{"compound": "heavily doped SiGe (F-43m) with 3.12% substitution of Ge by Cd ([Cd] = 7.3×10²⁰ cm⁻³)", "system": "ordered-alloy model without spin-orbit coupling, periodic arrangement of neutral dopant atoms, undoped bulk r2SCAN cell dimensions", "method": "HSE06 on r²SCAN geometries", "remark": "not checked against measurements; unreliable, as the coarse k-mesh may polarize the carriers falsely; its carriers are neither clearly free nor bound", "spin splitting of the conduction band edge (minority minus majority) [eV]": 0.016}